Computed values

1. amorphous indium gallium zinc oxide with an atomic ratio of In:Ga:Zn = 2:2:1, O atom (bonded to 1 In and 2 Ga; 2.99 Å from the defect) at interstitial H (charge -1; as a hydroxyl; nearest metals In at 2.6 Å, In at 2.8 Å, In at 2.9 Å, Ga at 3.0 Å and In at 3.1 Å): HSE06 on r2SCAN geometries (remark: such values missed their lab check; a learned potential made the glass; the structure isn't a minimum in HSE06; metals trap two of the electrons, and in HSE06 such forms are almost never as stable as charge +1; includes a lasting rearrangement of the glass) ¹⁷O quadrupolar coupling constant C_Q 5.70 MHz
2. Al at the Σ3 (112)[1-10] symmetric tilt grain boundary in fcc Cu, substituting for Cu, 3.19 solute atoms per nm²: r2SCAN + Landauer transport (remark: this method missed its lab check on pure metals' clean boundaries; may not be converged) added area-specific resistance vs. the undoped boundary 0.073 fΩ m², areal resistance 0.178 fΩ m², ⟨R⟩, average electron reflection probability 16.7 %, area-normalized Landauer conductance 0.9389 ×10¹⁵ S/m²